DFT results

crystal & case & method & antimony–carbon distance (centre to ligand) [Å] & r(Sb-O) [Å] & ∠C–Sb–C [deg] & C-Sb-O bond angle (min.) [deg] & largest angle subtended at Sb by C and O [deg] \\
\hline
gaseous SbMe2(OSiMe3)⁺ & doublet, cation of: dimethyl(trimethylsiloxo)antimony & ωB97X-D3(BJ) & 2.110 & 1.876 & 110 & 102 & 107 \\